Q: What does r2SCAN+rVV10 give for intermetallic Ba2MgPt (R3m, #160)?
A: The stiffness coefficient c11 is 37.3 GPa, the stiffness coefficient c12 is 28.2 GPa, the stiffness coefficient c13 is 7.9 GPa, the stiffness coefficient c33 is 21.6 GPa, the stiffness coefficient c44 is 4.1 GPa and the stiffness coefficient c14 is 1.7 GPa.

Task: estimate the r2SCAN meta-GGA result for Mo2FeNi6 (C2/m).
Answer: main component Vzz of the EFG tensor at Mo 1.95 ×10²¹ V/m², Mo quadrupolar asymmetry parameter ηQ 0.50, Mo NQCC (absolute value) 1.04 MHz, highest NQR transition frequency for Mo 0.297 MHz, main component Vzz of the EFG tensor at Fe 1.25 ×10²¹ V/m² and Fe quadrupolar asymmetry parameter ηQ 0.06